First-principles data

According to DFT (LDA), sulfur-site oxygen (O(S)) in 2H-tantalum disulphide (substitution level 1/16) (remark: doubtful: the cells may differ in a second way, such as a distortion that only some of them made, so their differences needn't come from the stated change) has a D(E) averaged from about 0.4 eV below to about 0.4 eV above EF of 0.620 states/eV per atom.
At the DFT (PBEsol) level, Ga substituting for Ti in Ti3AlC in Pm-3m (1 in 24) shows a substitution energy of 1.89 eV.
At the DFT (LDA) level, TaWMo in I4mm (remark: doubtful: it includes the strain energy of another functional's geometry) shows an E_f of -0.14 eV atom⁻¹.
According to SevenNet-l3i5 (machine-learned potential), iridium-site ruthenium (Ru(Ir)) in L12 VIr3 (substitution level 1/24) has a substitution energy of 0.32 eV.
According to TM, the (11-20) surface plane of AlB2-type BaGa2 (thickness t = 4.4 Å) (remark: doubtful: it includes the strain energy of another functional's geometry) has a surface formation energy of 0.83 J m⁻².
According to hybrid DFT (HSE06), a (110)-oriented film of Sn3AsTe2 (≈12-Å-thick layer with the outermost Sn substituted by Hf, indices in the ordered crystal's lattice basis) has an E_vac − E_CBM of 3.68 eV.
According to r2SCAN+rVV10, alpha-TiAu has a D(E) averaged from about 0.4 eV below to about 0.4 eV above EF of 0.518 states/eV per atom.
At the EAM (force field) level, the (11-20) surface of NiAl in P3m1 (5.4 Å film) shows a surface formation energy of 1.63 J m⁻².
According to rVV10, ordered Hf0.5Zr0.5Se0.5Te1.5 in Cm has a D(E) averaged from about 0.2 eV below to about 0.2 eV above EF of 0.220 states/eV per atom, a Hill-averaged shear modulus GH of 19.19 GPa, a VRH Young's modulus of 47.22 GPa and a polycrystalline Poisson's ratio ν (Hill average) of 0.230.
At the DFT (PBEsol) level, the (1 0 0) surface plane of RhAl8 in I4/mmm (thickness t = 8.4 Å) shows a surface formation energy of 1.17 J m⁻².
In the lab, CdO (Fm-3m) shows a mean surface energy of 0.5 J/m² (rough surface enthalpy from heat of dissolution of powder, heat of solution calorimetry). At the DFT (PBEsol) level, the (1 0 0) surface plane of cadmium monoxide in I4/mcm (thickness t = 7.6 Å) shows a surface formation energy of 0.57 J m⁻².
According to BEEF-vdW, a neutral germanium-site vacancy (V(Ge)) (4-fold site) in MgLa2Ni4Ge3 in P-4m2 (cell size N_atoms = 30) has a D(E) averaged from about 0.4 eV below to about 0.4 eV above EF of 0.770 states/eV per atom.
According to hybrid DFT (HSE06), the (0 0 1) surface plane of ZrIrGa2 in Cmcm (thickness t = 12.8 Å) has an E_vac − EF of 4.22 eV.
At the DFT (PBEsol) level, the (10-10) surface plane of MgY2Rh3 in P-3m1 (thickness t = 8.1 Å) shows a surface formation energy of 1.69 J m⁻².
According to DFT (PBEsol), neutral silicon on the germanium site (Si(Ge)) in LaIrGe2Si in I4mm (25-atom cell, μi = μi(pure element)) has a ΔEf of -0.25 eV.
At the PET-MAD-S 1.6 (machine-learned potential) level, La2RhAs2 in P6_3/mmc shows a minimum optical phonon frequency ω_min at the Γ point (imaginary modes negative) of 42.10 cm-1.